Computed values

Co(0001) (clean surface), surface Co atom (bonded to 9 Co, and to S of the adsorbate; 0.1 Å above the adsorbate-free surface's top heavy atom; one of 3 alike) beside reacted SF4 (split into F2S (on Co) and 2 × F (on Co)), adsorption density 1.19 nm⁻² | r2SCAN ΔSCF on r2SCAN+rVV10 geometries (remark: its lab check passed, but had no case like this; its calibration, in a metal, may not carry over; other products may be lower; about the mean of a spin-split line) | Co 2p3/2 binding energy (referenced to the Fermi level, calibrated to one measured line): 778.47 eV